Calculated properties

We ran HSE12s on a thin (001)-oriented layer of Pd₄PtRh (about 13 Å thick (on the ordered crystal's own axes), with Ag for the outermost Pd) and found that its density of states within about 0.2 eV of the Fermi level is 0.407 states/eV per atom, its spin polarisation near the Fermi level is -54.69 % and its largest spin moment on one atom is 1.796 μB.
When LaInZnTeSe2 (space group Pm) is calculated with DFT-PBEsol, the bulk modulus is 25 GPa.
We ran PET-MAD-S 1.6 (machine-learned potential) on Mg₃PdPt (space group No. 63) (remark: without LO-TO splitting) and found that its highest zone-center phonon is 316 cm⁻¹.
When Fe6GaSi (space group P4/mmm) is calculated with PBEsol+DMFT, the largest lasting moment of a d shell in the paramagnet is 2.372 μB and the largest instantaneous moment of a d shell is 2.637 μB.